First-principles data

- cubic BiFePb$_{2}$O$_{6}$ in Fm$\bar{3}$m, P = 4 GPa: PBE volume 14 Å³/atom
- tetragonal V$_{2}$BiLaO$_{8}$ in I$\bar{4}$m2: PBEsol calculated band gap 3.0 eV